Simulation summary

Crystal & Symmetry & System & Functional & Remark & Result & observed \\
\hline
Ta$_3$O$_6$N & #8 & - & r²SCAN+rVV10 & - & energy of formation -2.83 eV per atom & - \\
Na$_2$GeP$_2$ & #72 & - & phonons at Γ and the response to a field (r²SCAN+rVV10) & - & static permittivity, as AMSET was given it 20.0; polar phonon's effective energy 25 meV & - \\
Li$_2$Er$_2$B$_2$TeO$_{10}$ & #14 & - & r2SCAN meta-GGA & 4f levels left out & calculated band gap 4.05 eV & - \\
Zn$_4$TlP$_3$ & #166 & (0001) surface & r²SCAN+rVV10 & - & surface energy 0.31 J/m² & - \\
Rb$_2$LiNbSe$_4$ & #70 & - & HSE06 hybrid DFT & - & calculated least direct gap 2.63 eV & - \\
ordered Hf$_{1.5}$Zr$_{0.5}$N & #12 & (112) surface & r2SCAN meta-GGA & - & surface energy 1.78 J/m² & - \\
CaCu$_3$Sn$_4$O$_{12}$ & #204 & gap: HSE06, wavelength: 289, period: 117, width: 35, height: 175 & Meep, on r²SCAN+U with the gap of HSE06 & - & wire-grid extinction ratio at 289 nm 9.6 dB; wire-grid transmittance at 289 nm 71 % & - \\
AlVO$_4$ & #2 & (01-1) surface & r2SCAN meta-GGA & - & ionization potential 7.24 eV & - \\
PbGe$_2$O$_6$ & #136 & - & r2SCAN meta-GGA & - & net moment 0.00 μB per atom & - \\
RhPdSn & #62 & - & r²SCAN, for the best-conducting or the mean polarisation & above a zero of ε1 at 3.34 eV that is too damped to count & energy of the lowest plasmon for the best-conducting or the mean polarisation 19.03 eV & - \\
wurtz-stannite Cu$_2$MgSiSe$_4$ & - & - & derived from AMSET without the carriers' screening of phonons (r²SCAN's bands fitted to HSE06's, with spin-orbit coupling), and from the phonons' Boltzmann equation (r²SCAN+rVV10) & - & peak figure of merit with electrons at 600 K for the lattice scaled from 300 K 0.195 & - \\
Ir3Se8 & R-3 & - & r2SCAN meta-GGA & - & calculated band gap 0.00 eV & - \\
CdI2-type MgBr$_2$ & - & - & HSE06+D3 & - & calculated least direct gap 5.63 eV; density 3.99 g/cm³; energy above competing phases -920 meV/atom & band gap 8.2 eV, density 3.72 g/cm³ (given as specific gravity) \\
Fe6CoSi & P4/mmm & - & r2SCAN meta-GGA & - & bulk modulus 182 GPa & - \\
Na$_2$Ga$_2$GeS$_6$ & #43 & (011) surface & r2SCAN meta-GGA & - & surface energy 0.43 J/m² & - \\
LiTa$_3$O$_8$ & #14 & - & DD-r²SCANH with spin-orbit coupling & - & calculated band gap 5.96 eV & - \\
TaSb$_3$O$_8$ & #7 & - & r2SCAN meta-GGA & - & density 7.00 g/cm³; energy above competing phases -1 meV/atom; cohesive energy 5.15 eV/atom & - \\
La$_4$Ge$_2$Bi & #122 & - & r2SCAN meta-GGA & - & bulk modulus 48 GPa & - \\
ordered Sr$_{0.5}$Ca$_{0.5}$Cl$_2$ & #88 & - & HSE06 hybrid DFT & - & calculated band gap 6.53 eV & - \\
Ge$_2$Te$_3$ & #162 & - & r2SCAN meta-GGA & - & volume 30.8 Å³ per atom & - \\
Mn$_2$ZnGa & #123 & - & Meep, on r²SCAN & - & wire-grid extinction ratio at 193 nm 17.0 dB; wire-grid transmittance at 193 nm 30 % & - \\
BaYAgTe$_3$ & #63 & - & r²SCAN's bands fitted to HSE06's (with spin-orbit coupling) & - & band gap of the bands used, in HSE06 with spin-orbit coupling 1.09 eV & - \\
Sr$_2$Ca$_2$Sb$_2$O & #139 & - & strained cells' stresses (r²SCAN+rVV10) & - & longitudinal modulus, as AMSET was given it 99 GPa & - \\
Hf$_2$ZnN & #194 & - & DFT (PBEsol) & - & resistivity at 300 K 38.4 μΩ cm & - \\